{"compound": "bare TiN(100) versus amorphous Si3N4 with 4.3 NH2 and 4.3 NH per nm²", "system": "initial uptake of bis(ethylcyclopentadienyl)ruthenium after the inhibitor 1,3-dimethylimidazol-2-ylidene (100 Pa; a full layer wherever it stays), precursor at 10 Pa", "method": "transition-state theory on rev-vdW-DF2//r²SCAN+rVV10 (no better than guessing on published processes)", "remark": "this method missed its lab check on sticking probabilities; first steps on ideal surfaces, not a film's selectivity; one patch of a glass that a learned potential made; the slab has a lower form; this approach missed its lab check on selectivity; uptake on Si3N4 is rough; uptake on TiN(100) is rough", "log₁₀ of the uptake-rate ratio of TiN(100) to Si₃N₄ at 250 °C": 3.3, "log₁₀ of the uptake-rate ratio of TiN(100) to Si₃N₄ at 350 °C": 2.9}